PBE+D3(BJ) run on Ge3N4 (germanium(IV) nitride) (P31c) finished: computed energy band gap = 2.3 eV
r2SCAN run on Al2TiRu (Fm-3m), on the lattice of RuNiAl2 finished: mean density of states in a window of roughly ±0.2 eV centred on EF = 0.854 states/eV per atom, average vF = 2.879 10⁵ m/s, spin polarization near the Fermi level = 76.55 %, highest spin magnetic moment among all atomic sites = 0.430 μ_B